First-principles data

compound, space group, method, remark, ΔE_mix vs. R3m In₃GaTeSe₃ and R3m Al₃GaTeSe₃ [meV per atom]
monoclinic Al₂InGaTeSe₃, Pm, r2SCAN+D3(BJ), doubtful: it includes the strain energy of another functional's geometry, -13.62
monoclinic Al₅InGa₂Te₂Se₆, Pm, PBE0, doubtful: it includes the strain energy of another functional's geometry, -0.954
monoclinic AlIn₅Ga₂Te₂Se₆, Pm, PBE0, doubtful: it includes the strain energy of another functional's geometry, -2.611